Simulation summary

Formula, Space group, System, Method, Remark, Result
L21 YbAu2In, -, -, r2SCAN+rVV10, -, formation energy -0.7 eV per atom
GdYO2, P6_3/mmc, -, r²SCAN, with most of the surface rearranged, elongation of the equilibrium shape 1.43; flatness of the equilibrium shape 1; mean surface energy of the equilibrium shape 0.90 J/m²; formation energy of a 5 nm particle -2.963 eV per atom; sphericity of the equilibrium shape 0.93
(10-10)-oriented Dy2Mn12P7 surface, P-6, -, r²SCAN, -, adsorption energy of whole NH3 in r2SCAN -1.04 eV
Pb4Ti3TeO13, R3m, -, r2SCANh, -, computed band gap 2.5 eV
(010)-oriented MgHf3N surface, Cmcm, -, RPBE, -, adsorption energy of O by RPBE -2.144 eV
(XeF2)(IF5), I4/m, (112) facet, r2SCAN+rVV10, -, ionization energy 8.8 eV
CuGe2As3, Cc, -, r²SCAN, -, bulk modulus 72 GPa
BeAl2SiN4, I-4, -, HSE06+D3, -, magnetic moment 0.0 μB per atom
La2HfO5, Pnma, -, r²SCAN, -, formation energy -3.8 eV per atom
(001)-oriented Na2Pb3S4 surface, C2/m, -, r2SCAN+rVV10, -, surface energy 0.3 J/m²
ZrAuIn, P-62m, -, r2SCAN+rVV10, -, density 10.93 g/cm³; energy above competing phases 81 meV/atom; cohesive energy 4.67 eV/atom; states at Fermi level 0.35 per eV per atom
MgZn3Te4, P-4m2, -, r2SCAN+rVV10, -, shear modulus 21 GPa; Young's modulus 54 GPa
K3AuTe, Cmcm, -, r²SCAN, -, formation energy -0.8 eV per atom
MnCo5Al6, Cmmm, -, r²SCAN, -, formation energy -0.5 eV per atom
Hf5Zr3N2, C2/m, -, r²SCAN, -, formation energy -0.8 eV per atom
(120)-oriented Hf2O surface, Pnnm, -, r²SCAN, -, surface energy 1.9 J/m²